Simulation summary

When the elementary step cyclo[CH(O)CHCHCHCH]* + O* -> cyclo[CCHCH(O)CHCH]* + OH* on the Ir(211) surface is calculated with harmonic transition-state theory on optB88-vdW//rev-vdW-DF2 (remark: the same calculation in rev-vdW-DF2 missed its lab check on barriers; a much lower path may exist), the log10 of the forward rate coefficient in s⁻¹ per surface site at 200 °C, for unit coverages of the reactants is -8.6, the log10 of the forward rate coefficient in s⁻¹ per surface site at 300 °C, for unit coverages of the reactants is -4.8, the log10 of the forward rate coefficient in s⁻¹ per surface site at 400 °C, for unit coverages of the reactants is -2.2 and the base-10 logarithm of the per-site reverse rate constant in s⁻¹ at 300 °C and unit coverages is 1.1.